{"compound": "P42/nmc tetragonal HfO2 containing 12.5% scandium and 6.25% tungsten on the metal sites", "system": "stress-free, Hf26Sc4W2O64 SQS supercell, one configuration", "method": "LDA", "remark": "not checked against measurements; the tetragonal cell is distorted, and is tetragonal only on average", "pseudocubic lattice parameter, shortest axis [Å]": 5.002, "intermediate pseudocubic lattice constant [Å]": 5.026, "longest edge of the pseudocubic cell [Å]": 5.101}
{"compound": "La-substituted Pbca HfO2 (antipolar orthorhombic), La/(all cations) = 6.25%, compensating O vacancy site fraction = 1.56%", "system": "Hf30La2O63 SQS supercell, one configuration, matched to the polar phase's (111) plane at +1% biaxial strain, own lowest-energy orientation", "method": "r2SCAN", "remark": "not checked against measurements", "pseudocubic lattice parameter, shortest axis [Å]": 5.063, "intermediate pseudocubic lattice constant [Å]": 5.122, "longest edge of the pseudocubic cell [Å]": 5.283}
{"compound": "monoclinic Hf0.5Zr0.5O2 (P21/c) alloyed with Sr and Nb at 6.25% and 12.5% of the metal sites, respectively", "system": "stress-free, Hf13Zr13Nb4Sr2O64 SQS supercell, one configuration", "method": "HSE06", "remark": "not checked against measurements", "pseudocubic lattice parameter, shortest axis [Å]": 5.156, "intermediate pseudocubic lattice constant [Å]": 5.201, "longest edge of the pseudocubic cell [Å]": 5.321}
{"compound": "Sn-doped orthorhombic Pbcn HfO2 with 6.25% of cation sites doped", "system": "Hf30Sn2O64 SQS supercell, one configuration, matched to the polar phase's (001) plane at +2% biaxial strain, own lowest-energy orientation", "method": "r2SCAN", "remark": "not checked against measurements", "pseudocubic lattice parameter, shortest axis [Å]": 5.128, "intermediate pseudocubic lattice constant [Å]": 5.360, "longest edge of the pseudocubic cell [Å]": 5.538}
{"compound": "monoclinic ZrO2 (P21/c) alloyed with Mg and W at 6.25% and 6.25% of the metal sites, respectively", "system": "stress-free, Zr28Mg2W2O64 SQS supercell, one configuration", "method": "HSE06", "remark": "not checked against measurements", "pseudocubic lattice parameter, shortest axis [Å]": 5.130, "intermediate pseudocubic lattice constant [Å]": 5.169, "longest edge of the pseudocubic cell [Å]": 5.311}
{"compound": "polar orthorhombic (Pca21) HfO2 with Ce on 12.5% of the cation sites", "system": "clamped to the polar phase's (111) plane at 0% biaxial strain, in its own lowest orientation, one quasi-random Hf28Ce4O64 cell", "method": "LDA", "remark": "not checked against measurements", "pseudocubic lattice parameter, shortest axis [Å]": 5.037, "intermediate pseudocubic lattice constant [Å]": 5.066, "longest edge of the pseudocubic cell [Å]": 5.214}
{"compound": "monoclinic (P21/c) Hf0.5Zr0.5O2 with Sc on 6.25% of the cation sites and P on 6.25% of the cation sites", "system": "stress-free, one quasi-random Hf14Zr14Sc2P2O64 cell", "method": "HSE06", "remark": "not checked against measurements", "pseudocubic lattice parameter, shortest axis [Å]": 5.127, "intermediate pseudocubic lattice constant [Å]": 5.181, "longest edge of the pseudocubic cell [Å]": 5.350}
{"compound": "barium-doped Hf0.5Zr0.5O2 in the polar Pca2_1 phase, Ba on 3.12% of cation sites with compensating V_O on 1.56% of O sites", "system": "Zr16Hf15BaO63 SQS supercell, one configuration, matched to the polar phase's (111) plane at +2% biaxial strain, own lowest-energy orientation", "method": "PBEsol", "remark": "not checked against measurements", "pseudocubic lattice parameter, shortest axis [Å]": 5.081, "intermediate pseudocubic lattice constant [Å]": 5.113, "longest edge of the pseudocubic cell [Å]": 5.307}
{"compound": "P42/nmc tetragonal Hf0.5Zr0.5O2 containing 12.5% yttrium and 6.25% molybdenum on the metal sites", "system": "stress-free, Hf13Zr13Y4Mo2O64 SQS supercell, one configuration", "method": "r2SCAN", "remark": "not checked against measurements; the tetragonal cell is distorted, and is tetragonal only on average", "pseudocubic lattice parameter, shortest axis [Å]": 5.108, "intermediate pseudocubic lattice constant [Å]": 5.126, "longest edge of the pseudocubic cell [Å]": 5.235}
{"compound": "gallium-doped ZrO2 in the polar Pca2_1 phase, Ga on 6.25% of cation sites with compensating V_O on 1.56% of O sites", "system": "Zr30Ga2O63 SQS supercell, one configuration, matched to the polar phase's (001) plane at -3% biaxial strain, own lowest-energy orientation", "method": "LDA", "remark": "not checked against measurements", "pseudocubic lattice parameter, shortest axis [Å]": 4.857, "intermediate pseudocubic lattice constant [Å]": 5.041, "longest edge of the pseudocubic cell [Å]": 5.263}
{"compound": "orthorhombic antipolar Hf0.5Zr0.5O2 (space group No. 61, Pbca) containing yttrium on 6.25% and tantalum on 6.25% of its cation sites", "system": "Hf14Zr14Y2Ta2O64 SQS supercell, one configuration, matched to the polar phase's (001) plane at 0% biaxial strain, own lowest-energy orientation", "method": "r2SCAN+rVV10", "remark": "not checked against measurements", "pseudocubic lattice parameter, shortest axis [Å]": 5.026, "intermediate pseudocubic lattice constant [Å]": 5.050, "longest edge of the pseudocubic cell [Å]": 5.255}
{"compound": "Al,H-codoped t-HfO2 (P42/nmc) with 6.25% Al on the cation sublattice and 3.12% H on the anion sublattice", "system": "stress-free, Hf30Al2O62H2 SQS supercell, one configuration", "method": "PBEsol", "remark": "not checked against measurements", "pseudocubic lattice parameter, shortest axis [Å]": 5.023, "intermediate pseudocubic lattice constant [Å]": 5.035, "longest edge of the pseudocubic cell [Å]": 5.170}
{"compound": "antipolar Pbca phase of Hf0.5Zr0.5O2 with 12.5% cation-site Ta and 6.25% anion-site N substitution", "system": "stress-free, Hf14Zr14Ta4O60N4 SQS supercell, one configuration", "method": "LDA", "remark": "not checked against measurements", "pseudocubic lattice parameter, shortest axis [Å]": 4.950, "intermediate pseudocubic lattice constant [Å]": 5.010, "longest edge of the pseudocubic cell [Å]": 5.178}
{"compound": "antipolar orthorhombic (Pbca) HfO2 with Ca on 3.12% of the cation sites and Ta on 6.25% of the cation sites", "system": "stress-free, one quasi-random Hf29Ta2CaO64 cell", "method": "r2SCAN+rVV10", "remark": "not checked against measurements", "pseudocubic lattice parameter, shortest axis [Å]": 4.991, "intermediate pseudocubic lattice constant [Å]": 5.050, "longest edge of the pseudocubic cell [Å]": 5.219}
{"compound": "polar orthorhombic (Pca21) HfO2 with In on 6.25% of the cation sites and compensating vacancies on 1.56% of the O sites", "system": "clamped to the polar phase's (111) plane at 0% biaxial strain, in its own lowest orientation, one quasi-random Hf30In2O63 cell", "method": "r2SCAN+rVV10", "remark": "not checked against measurements", "pseudocubic lattice parameter, shortest axis [Å]": 5.028, "intermediate pseudocubic lattice constant [Å]": 5.059, "longest edge of the pseudocubic cell [Å]": 5.239}
{"compound": "antipolar orthorhombic (Pbca) ZrO2 with Ge on 6.25% of the cation sites and Ce on 6.25% of the cation sites", "system": "stress-free, one quasi-random Zr28Ge2Ce2O64 cell", "method": "r2SCAN", "remark": "not checked against measurements", "pseudocubic lattice parameter, shortest axis [Å]": 5.063, "intermediate pseudocubic lattice constant [Å]": 5.107, "longest edge of the pseudocubic cell [Å]": 5.260}